DFT results

crystal; space group; system; theory; DOS within ~0.2 eV of E_F [states/eV per atom]
TiRh8; -; thin film exposing the (110) face, thickness ≈ 11 Å, indexed as {100} in the underlying cubic cell, Pd substituted for the outermost Rh; r2SCAN; 1.000
rhombohedral Sc4Pd2NiZn; #166; (11-20) surface plane, d_slab = 11.5 Å; r2SCAN; 0.754
rhombohedral Si4C3Sn; #160; (11-20) surface plane, d_slab = 8.3 Å; SOGGA; 0.218
hexagonal HfRhGe; #189; (10-10) surface plane, d_slab = 17.0 Å; r2SCAN; 0.577